First-principles data

We ran PBEsol on the (100) surface of BaMn2C2 (I4/mmm) (8.9 Å film) and found that its mean distance to the nearest neighbour is 2.143 Å, its distance between the film's outermost nuclei is 7.655 Å and its shortest distance between two atoms is 1.857 Å.
We ran r2SCAN on the (001) surface of TiO2 (Pnma) (13.6 Å film) and found that its mean distance to the nearest neighbour is 1.840 Å, its distance between the film's outermost nuclei is 12.33 Å and its shortest distance between two atoms is 1.780 Å.
We ran r2SCAN on a (110)-oriented surface of ZnAu2Mn (Fm-3m) (4.4 Å film) and found that its mean distance to the nearest neighbour is 2.733 Å, its distance between the film's outermost nuclei is 2.385 Å and its shortest distance between two atoms is 2.730 Å.
We ran r2SCAN on a (100)-oriented surface of NiRb2Sb2 (Cmcm) (14.7 Å film) and found that its mean distance to the nearest neighbour is 2.905 Å, its distance between the film's outermost nuclei is 13.61 Å and its shortest distance between two atoms is 2.521 Å.
When a (001)-oriented surface of AuKS3 (C2/c) (10.3 Å film) is calculated with HSE06, the mean distance to the nearest neighbour is 2.343 Å, the distance between the film's outermost nuclei is 9.825 Å and the shortest distance between two atoms is 2.074 Å.
We ran r2SCAN on a (100)-oriented surface of Cu2MoTi5 (I4/mmm) (11.1 Å film) and found that its mean distance to the nearest neighbour is 2.616 Å, its distance between the film's outermost nuclei is 9.123 Å and its shortest distance between two atoms is 2.549 Å.
We ran r2SCAN on the (10-10) surface of Sc2TiB6 (P6/mmm) (18.5 Å film) and found that its mean distance to the nearest neighbour is 1.974 Å, its distance between the film's outermost nuclei is 17.32 Å and its shortest distance between two atoms is 1.610 Å.
When a (10-10) thin film of Nb3Ti3GeSi2 (about 12 Å thick (on the ordered crystal's own axes), with Pt for the outermost Si) is calculated with PBEsol, the mean distance to the nearest neighbour is 2.573 Å, the height between the outermost atoms is 10.34 Å and the distance from a replaced site to the nearest atom of the rest of the film is 2.551 Å.
We ran r2SCAN on a (001)-oriented surface of AlGa2Ca (Pnma) (11.2 Å film) and found that its mean distance to the nearest neighbour is 2.682 Å, its distance between the film's outermost nuclei is 9.375 Å and its shortest distance between two atoms is 2.521 Å.
We ran HSE06 on the (010) surface of Pb2SeTe (C2/m) (11.1 Å film) and found that its mean distance to the nearest neighbour is 2.998 Å, its distance between the film's outermost nuclei is 9.245 Å and its shortest distance between two atoms is 2.909 Å.
When a (100)-oriented surface of Al4Ni3Ti (I4/mmm) (5.8 Å film) is calculated with r2SCAN, the mean distance to the nearest neighbour is 2.453 Å, the distance between the film's outermost nuclei is 4.037 Å and the shortest distance between two atoms is 2.368 Å.
When a (110)-oriented surface of InZnY2 (P4/mmm) (7.6 Å film) is calculated with r2SCAN, the mean distance to the nearest neighbour is 3.102 Å, the distance between the film's outermost nuclei is 5.243 Å and the shortest distance between two atoms is 3.020 Å.
When a (010) thin film of NiRuMo (about 8 Å thick (on the ordered crystal's own axes), with Co for the outermost Ni) is calculated with PBEsol, the mean distance to the nearest neighbour is 2.508 Å, the height between the outermost atoms is 6.245 Å and the distance from a replaced site to the nearest atom of the rest of the film is 2.473 Å.
When a (101) thin film of MoSi2 (about 12 Å thick, with As for the outermost Si) is calculated with PBEsol, the mean distance to the nearest neighbour is 2.574 Å, the height between the outermost atoms is 10.86 Å and the distance from a replaced site to the nearest atom of the rest of the film is 2.598 Å.
When the (010) surface of Ba2ThAg2Se5 (C2/m) (6.5 Å film) is calculated with HSE06, the mean distance to the nearest neighbour is 2.733 Å, the distance between the film's outermost nuclei is 5.328 Å and the shortest distance between two atoms is 2.520 Å.
We ran PBEsol on a (101) thin film of Co4Fe2CGe2 (about 12 Å thick ({111} on the underlying cubic axes), with Rh for the outermost Co) and found that its mean distance to the nearest neighbour is 1.997 Å, its height between the outermost atoms is 11.37 Å and its distance from a replaced site to the nearest atom of the rest of the film is 2.022 Å.